First-principles data

When trigonal Ge2 In2 Te5 (space group No. 164) is calculated with rev-vdW-DF2, the formation energy from the elements is -0.17 eV/atom.
When tetragonal Ag2 La2 Mn3 O10 (space group No. 139) is calculated with PBE+U, the formation energy from the elements is -2.13 eV/atom.
When CuAgCl2 (space group P4/mmm) is calculated with LDA (remark: doubtful: it includes the strain energy of another functional's geometry), the formation energy from the elements is -0.37 eV/atom.
When Ti2Si3C3Sn2 (space group R3m) is calculated with LDA, the formation energy from the elements is 0.30 eV/atom.
We ran PET-OMat-S (machine-learned potential) on rhombohedral Ag1 Cl1 In1 N1 (space group No. 160) (remark: doubtful: it includes the strain energy of another functional's geometry) and found that its formation energy from the elements is -0.04 eV/atom.
We ran PBE on orthorhombic In3 P2 Sb1 (space group No. 20) and found that its formation energy from the elements is -0.16 eV/atom.
When PdNiSi (space group Amm2) is calculated with PET-OMat-S (machine-learned potential), the formation energy from the elements is -0.56 eV/atom.
We ran r2SCAN on orthorhombic Cu1 O6 Ti2 Y1 (space group No. 31) and found that its formation energy from the elements is -3.05 eV/atom.